indium nitride, Cl substitutional on N, at chemical potentials of -1.95 eV (Cl) and -0.2 eV (N) with respect to the elemental reference phases by r2SCAN with HSE06 band edges + a hydrogenic model with r2SCAN's band mass (remark: an unsure finite-size correction; not converged with the cell's size; not checked against measurements) => ΔEf(q = +1) with the Fermi energy at the VBM -0.66 eV, ΔEf(q = 0) with the Fermi energy at the VBM 0.01 eV
gas-phase ion-pair formation e⁻ + CF3CF2CHF2 → n-C3F7⁺ + H⁻ + e⁻, parent molecule: 1,1,1,2,2,3,3-heptafluoropropane by PBE0-D3(BJ)//ωB97X-D3(BJ) (remark: not checked against measurements) => 0 K thermochemical threshold energy 12.73 eV
β-Si3N4(0001) with 6.0 NH2 and 6.0 NH per nm², surface N atom (bonded to 2 Si, and to Al of the adsorbate; 1.5 Å below the adsorbate-free surface's top heavy atom) beside the adsorbed product of the step N-AlMeCl* + NH3 → N-AlCl(NH2)* + CH4 (earlier: AlMe2Cl monomer binds at N-H and loses Me as CH4), coverage 0.67 per nm² by r2SCAN+rVV10 (remark: the product may have lower forms) => r(N-Si) 1.70 Å, surface–adsorbate N–Al bond length 1.86 Å
the reaction cyclo[CH2CH2CH2CHCHCH]* → chd* + H* on Si-terminated C54-TiSi2(111), chd: 1,3-cyclohexadiene by r2SCAN+rVV10//rev-vdW-DF2 (remark: the same calculation in rev-vdW-DF2 missed its lab check) => barrier height from the adsorbed reactant to the transition state 1.03 eV
amorphous In-Ga-Zn oxide (In:Ga:Zn = 1:1:2), O atom (bonded to 1 In, 1 Ga and 2 Zn at 1.84 to 2.32 Å), defect-free, quenched sample 6 by r²SCAN (remark: such values missed their lab check; a learned potential made the glass) => nuclear quadrupole coupling constant C_Q of ¹⁷O 1.93 MHz, η (EFG) 0.38
amorphous Ga2O3, Ga atom (neighbours O at 1.88, 1.89, 1.94, 1.95 and 1.99 Å; nearest metal Ga at 2.90 Å; 2.34 Å from the defect) at interstitial H (charge 0; as H on metal; nearest metals Ga at 1.8 Å, Ga at 2.3 Å, Ga at 2.7 Å, Ga at 3.0 Å and Ga at 3.0 Å) by LAK on r2SCAN geometries (remark: a learned potential made the glass; the isotropic part lacks core polarization; this form is never the stable one in HSE06) => isotropic component of the ⁶⁹Ga hyperfine coupling tensor -34.9 MHz, ⁶⁹Ga principal hyperfine coupling (smallest in magnitude) -29.4 MHz, intermediate-magnitude principal component of the gallium-69 hyperfine interaction -37.4 MHz, principal ⁶⁹Ga hyperfine coupling constant of largest magnitude -38.0 MHz
gaseous Co(CO)2(N2), name: dicarbonyl(dinitrogen)cobalt by ωB97M-V//ωB97X-D3(BJ) (remark: not checked against measurements) => AIE 6.50 eV
BN [F-43m], As on B's site, neutral by GGA-PBEsol (remark: from a small supercell, whose images affect the defect strongly) => on-site force constant of As along the softest direction 25.1 eV/Å², intermediate principal value of the onsite force-constant tensor Φii of the arsenic atom 41.3 eV/Å², on-site IFC of As (stiffest axis) 41.3 eV/Å²
zinc-blende SiC (3C, F-43m) containing 4.5×10²⁰ In atoms/cm³ in place of 0.926% of the C atoms, neutral dopants in a periodic supercell, undoped r2SCAN lattice parameters, without SOC by LAK on r2SCAN geometries (remark: not checked against measurements) => calculated mean energy of the majority-spin In p level in the gap (above the valence band edge) 1.31 eV, calculated bottom of the majority-spin In p level in the gap (above the valence band edge) 1.26 eV, calculated top of the majority-spin In p level in the gap (above the valence band edge) 1.36 eV, electron filling of the majority-spin indium p level in the bandgap 100 %, share on In of the majority-spin In p level in the gap 31 %
InGaZnO4 (amorphous, low density, 4.75 g/cm³), O atom (bonded to 2 In, 1 Ga and 1 Zn; 3.27 Å from the defect) at an O vacancy (charge +2; the missing O was bonded to 1 In, 1 Ga and 1 Zn; nearest metals Zn at 1.7 Å, In at 2.3 Å, Ga at 2.3 Å, Ga at 3.3 Å and Zn at 3.5 Å) by HSE06 on r2SCAN geometries (remark: such values missed their lab check; a learned potential made the glass; the sign means little, as η is near 1) => nuclear quadrupole coupling constant C_Q of ¹⁷O 2.63 MHz
the gas-phase ion-pair formation e⁻ + RuCl3Br → RuCl2Br⁺ + Cl⁻ + e⁻ by B2GP-PLYP-D3(BJ)//ωB97X-D3(BJ) (remark: not checked against measurements; a ground state's spin is unsure) => 0 K thermochemical threshold energy 8.27 eV
electron-impact fragmentation of HOF gas into the anion OF⁻ and the atomic cation H⁺ by PBE0-D3(BJ)//ωB97X-D3(BJ) (remark: not checked against measurements) => 0 K thermochemical threshold energy 15.62 eV
amorphous TiO2 with 4.1 OH per 100 Å² of surface, reaction SiMe3(NMe2) → SiMe3* + NMe2* (SiMe3(NMe2) = (dimethylamino)trimethylsilane), in-plane cell area 1.46 nm², pressure of the gas 10 Pa by transition-state theory on rev-vdW-DF2//r2SCAN+rVV10 (remark: this method missed its lab check on sticking probabilities; one patch of a glass that a learned potential made; with estimated vibrations) => log k (base 10, k in s⁻¹) for the surface reaction from the adsorbed state at 250 °C 3.7
aqueous-phase hydrolysis of the Ge-Si linkage by H3O⁺ in the GeH2(SiH3)-SiH3 cluster representing SiGe, with 3 extra water molecules treated explicitly, 1 mol L⁻¹ etchant, direct pathway involving no adduct by r2SCAN-D4/SMD//B3LYP-D4 (remark: this method missed its lab check; the change with temperature is unreliable; ωB97M-V's barriers for Ge and SiGe are far above those from measured etch rates) => base-10 logarithm of the per-bond Eyring rate in s⁻¹ at 80 °C and an etchant concentration of 1 mol L⁻¹ -16.8, base-10 logarithm of the per-bond Eyring rate in s⁻¹ at 160 °C and an etchant concentration of 1 mol L⁻¹ -12.9
*H2O2 → *OOH + *H over Rh(111) by optB88-vdW//rev-vdW-DF2 (remark: the same calculation in rev-vdW-DF2 missed its lab check; only an estimate, as no saddle converged; further bonds break past the saddle) => barrier height from the adsorbed reactant to the transition state 0.48 eV, TS energy vs. gas-phase reactant -0.18 eV
surface reaction CH3C(O)CHC(O)CHO* + O* ⟶ CH3C(O)CHC(O)CO* + OH* on the Cu(111) slab by RPBE//rev-vdW-DF2 (remark: not checked against measurements) => surface reaction energy ΔE, each adsorbate in its own cell -0.42 eV
orthorhombic lutetium aluminum silicide (Lu2AlSi2) [Immm], structure optimized with r2SCAN, axes chosen so that c > b > a by LAK => specific Sharvin conductance, (001) plane 0.331 ×10¹⁵ S/m², specific Sharvin conductance, (100) plane 0.429 ×10¹⁵ S/m², specific Sharvin conductance, (010) plane 0.664 ×10¹⁵ S/m², specific Sharvin conductance, (110) plane 0.529 ×10¹⁵ S/m², specific Sharvin conductance, (101) plane 0.422 ×10¹⁵ S/m², specific Sharvin conductance, (011) plane 0.595 ×10¹⁵ S/m²
reaction Cu(acac)2* → Cu(CH3C(O)CHC(CH2)O)(acac)* + H* on Al-terminated θ-CuAl2(001) precovered with 1.1 acac per nm², 1.83 nm² cell, acac: acetylacetonate by r2SCAN+rVV10//rev-vdW-DF2 (remark: the same calculation in rev-vdW-DF2 missed its lab check on clean surfaces' barriers; it may split as it lands) => barrier height from the adsorbed reactant to the transition state 1.04 eV
gallium zinc oxide (amorphous, 2 Ga per 1 Zn), O atom (bonded to 2 Ga and 2 Zn at 1.85 to 2.16 Å), quenched, defect-free, sample ID 1 by LAK on r2SCAN geometries (remark: such values missed their lab check; a learned potential made the glass) => nuclear quadrupole coupling constant C_Q of ¹⁷O -3.41 MHz
Y in place of Zr paired with a vacancy of O at the 180° domain wall on (010) in polar orthorhombic (Pca21) ZrO2, with the tetragonal pattern kept and the polar layers in register, charge +1, defect at (0, 0, 0) and (-0.25, -0.25, 0.25) of the non-polar parent's cell, 3-fold O site, one defect per 54 Å² of wall, wall moving with oxygen staying in its cation tetrahedron by r2SCAN+rVV10 (remark: not checked against measurements) => domain-wall propagation barrier in the absence of the defect, at equal wall area 0.096 eV
Ti(NH2)I2* → TiI2* + NH2* on N/Ti-terminated TiN(100) by rev-vdW-DF2 (remark: this method puts whole depositions too far uphill) => surface reaction energy ΔE, each adsorbate in its own cell 1.31 eV
HfO2 (polar orthorhombic Pca2₁) doped with In on 18.8% of the cation sublattice and charge-balanced by vacancies on 4.69% of O sites, zero stress, single Hf26In6O61 SQS, single domain, axis 1 ∥ long axis, axis 3 ∥ P (fluorite reference) by r²SCAN (remark: not checked against measurements; the polar phase is strongly distorted; functionals disagree widely) => piezoelectric charge constant d33 1.1 pm/V, effective piezoelectric coefficient d33,f of a clamped film along c 0.22 pm/V
CNH2* dissociation into NH2* and C* on Mo(111) by RPBE//rev-vdW-DF2 (remark: not checked against measurements) => surface reaction energy ΔE, each adsorbate in its own cell -0.63 eV
In(EtCp) adsorbed on hydroxylated α-Al2O3(0001), with 15.3 bridging OH per nm², not dissociated, surface concentration 0.73E14 cm-2 by HSE06-D3//r2SCAN+rVV10 (remark: not checked against measurements) => ΔE_ads (negative means binding) -0.84 eV
the reaction CCC* → C2* + C* on Al-terminated Al3Ta(110) by r2SCAN+rVV10//rev-vdW-DF2 (remark: not checked against measurements) => surface reaction energy ΔE, each adsorbate in its own cell 2.41 eV
amorphous multicomponent oxide with In, Ga and Zn cations in a mole ratio of 2:1:1, O atom (bonded to 1 In and 2 Ga; 3.37 Å from the defect) at an O vacancy (charge 0; the missing O was bonded to 1 In and 2 Ga; nearest metals Ga at 1.6 Å, Ga at 1.6 Å, In at 2.1 Å, Zn at 3.2 Å and In at 3.2 Å) by LAK on r2SCAN geometries (remark: such values missed their lab check; a learned potential made the glass; the sign means little, as η is near 1) => nuclear quadrupole coupling constant C_Q of ¹⁷O 4.65 MHz
Zn-substituted hexagonal MoSi2(10-11) (one Mo site, 1.7 Å below the Si-terminated surface), Zn shifts off the site during geometry optimization by BEEF-vdW on rescaled rev-vdW-DF2 geometries (remark: the same calculation in rev-vdW-DF2 missed its lab check on pure metals) => reaction energy ΔE for host + Zn(s) → Zn-substituted host + Mo(s) 1.99 eV, ΔE_seg (this site minus the equivalent site at 4.6 Å depth) -1.47 eV
2H-tungsten diselenide, K substitutional on W, dopant-favourable growth limit, (Δμ_K, Δμ_W) = (-2.35, -1.76) eV with respect to the elements by r2SCAN+rVV10 with HSE06 band edges (remark: not checked against measurements) => ΔEf(q = -1) with the Fermi energy at the VBM 6.53 eV, ΔEf(q = -2) with the Fermi energy at the VBM 7.42 eV, ΔEf(q = -3) with the Fermi energy at the VBM 9.00 eV, formation energy (EF = Eg/2) 5.78 eV
amorphous SiO2 with 4.1×10¹⁴ OH/cm², reaction O-H* + SiMe3(NC4H8) → O-SiMe3* + pyrrolidine (first ligand exchange), 1.45 nm² surface cell by rev-vdW-DF2//r2SCAN+rVV10 (remark: r2SCAN+rVV10 missed its lab check on barriers; a barrierless path may exist; one patch of a glass that a learned potential made; the saddle covers only part of the step) => activation barrier relative to an intermediate 0.59 eV, TS energy vs. separated reactants -0.66 eV, reverse barrier height with respect to the products in their adsorbed state 1.14 eV, maximum uphill energy along the full pathway through desorption, from any state to any later one 0.91 eV
cubic aluminum [Fm-3m], cleavage along a (111) plane doped with Zr at Al sites, Zr areal density 3.63 nm⁻², i.e. 1 per 4 in-plane primitive cells, uncharged cell, interlayer spacing 2.30 Å at the cut by r²SCAN => energy per unit area to pull the two half-crystals rigidly apart by 2.2 Å 1.848 J m-2, energy per unit area to pull the two halves far apart without relaxation 2.065 J m-2
Si at the coincidence interface between Ir(111) and bilayer graphene, one solute per 0.83 nm² of interface, 13:16 surface-cell match, rotation angle 13.9°, graphene under -0.5% and -0.5% in-plane strain by RPBE+D4 (remark: the same calculation in r2SCAN missed its lab check; an idealized interface, with no sites tried inside the graphene) => Rice-Wang change in work of separation per solute atom, solute on the Ir fracture surface (negative if embrittling) -0.04 eV
silicon, Sc interstitial defect, charge +1, spin 1, about C3v symmetry, nucleus: Si with 4 Si at 2.35 to 2.36 Å, 5.97 Å from the atom with the most spin, mean of 3 alike by r2SCAN on HSE06 geometries (remark: the ground state is unsure) => net unpaired spin inside the atomic Voronoi polyhedron 0.007 electrons